Computed values

[r²SCAN+rVV10] SnO₂(110) (rutile, fluorinated, F coverage 9.3 nm⁻²), reaction Sn(NH2)2* + 2 F* → Sn vacancy + SnF2(NH2)2(g) at a top Sn atom (originally bonded to 5 O and 1 F), 1.29 nm² cell (remark: not checked against measurements; a state may be metastable; sensitive to the slab's thickness): energy change on desorption of the etch product = 4.22 eV
[RPBE//r²SCAN+rVV10] CoCl₂(101̄4) with a single CoCl₂ unit added, reaction Co(PEt3)* + 2 Cl* → CoCl2(PEt3)(g) at the added Co atom (originally bonded to 4 Cl), 1.49 nm² cell (remark: not checked against measurements; another spin state is close in energy; its electronic state is in doubt): energy change on desorption of the etch product = 0.45 eV
[r²SCAN+rVV10] α-AlF3(01-12) at its fivefold site, reaction Al(tfac)* + 2 F* → Al vacancy + AlF2(tfac)(g) (tfac = trifluoroacetylacetonate) at a top Al atom (originally bonded to 5 F), 1.92 nm² cell (remark: not checked against measurements): energy change on desorption of the etch product = 6.13 eV
[rev-vdW-DF2//r²SCAN+rVV10] adsorbate-free m-ZrO₂(1̄11), reaction Zr(OiPr)4* + 4 H* (on O) → Zr vacancy holding 4 H + Zr(OiPr)4(g) at a top Zr atom (originally bonded to 6 O), 1.33 nm² cell (remark: not checked against measurements; a state may be metastable; the last uptake includes an O atom's return to its site): energy change on desorption of the etch product = 3.67 eV
[HSE06-D3(BJ)//r²SCAN+rVV10] CuCl2(001), reaction Cu(acnac)2* → Cu vacancy + Cu(acnac)2(g) (acnac = 4-iminopent-2-en-2-olate) at a top Cu atom (originally bonded to 4 Cl), 1.67 nm² cell (remark: not checked against measurements; a lower magnetic state may exist; a state is an ion pair, not a neutral adsorbed molecule; a state may be metastable; an electron also moves, which the equation doesn't show; its electronic state is in doubt): energy change on desorption of the etch product = 1.27 eV
[HSE06-D3(BJ)//r²SCAN+rVV10] β-PbF2(111), reaction Pb(py)* + 2 F* → Pb vacancy + PbF2(py)(g) (py = pyridine) at a top Pb atom (originally bonded to 7 F), 1.35 nm² cell (remark: not checked against measurements; the vacancy's form may be peculiar to r2SCAN+rVV10): energy change on desorption of the etch product = 2.94 eV
[HSE06-D3(BJ)//r²SCAN+rVV10] CdF2(111), reaction Cd(C2H5)* + F* → Cd vacancy + CdF(C2H5)(g) at a top Cd atom (originally bonded to 7 F), 1.50 nm² cell (remark: not checked against measurements; a state may be metastable): energy change on desorption of the etch product = 2.71 eV
[RPBE//r²SCAN+rVV10] amorphous ZrF₄ model, reaction Zr(OCH3)4* → Zr vacancy + Zr(OCH3)4(g) at a top Zr atom (originally bonded to 6 F), 1.39 nm² cell (remark: not checked against measurements; a state may be metastable; one site of one small amorphous model): energy change on desorption of the etch product = 0.86 eV
[HSE06-D3(BJ)//r²SCAN+rVV10] (110) surface of CuCl, reaction Cu(SCH3)* → Cu vacancy + Cu(SCH3)(g) at a top Cu atom (originally bonded to 3 Cl), 1.60 nm² cell (remark: not checked against measurements; the whole slab distorted, so it may not be the real surface): energy change on desorption of the etch product = 3.75 eV
[rev-vdW-DF2//r²SCAN+rVV10] ScF₃(100) surface at a six-coordinate site, reaction Sc(OCH3)2* + F* → Sc vacancy + ScF(OCH3)2(g) at a top Sc atom (originally bonded to 6 F), 1.62 nm² cell (remark: not checked against measurements; includes a rearrangement of the surface; the vacancy's form may be peculiar to r2SCAN+rVV10): energy change on desorption of the etch product = 4.51 eV
[HSE06-D3(BJ)//r²SCAN+rVV10] (001) surface of SnF₄, reaction Sn(tfac)4* → Sn vacancy + Sn(tfac)4(g) (tfac = trifluoroacetylacetonate) at a top Sn atom (originally bonded to 6 F), 1.65 nm² cell (remark: not checked against measurements; a state is an ion pair, not a neutral adsorbed molecule; a state may be metastable): energy change on desorption of the etch product = 3.54 eV
[HSE06-D3(BJ)//r²SCAN+rVV10] amorphous HfOF₂ model, reaction Hf(py)* + 4 F* → Hf vacancy + HfF4(py)(g) (py = pyridine) at a top Hf atom (originally bonded to 6 F), 1.39 nm² cell (remark: not checked against measurements; a state may be metastable; one site of one small amorphous model): energy change on desorption of the etch product = 2.77 eV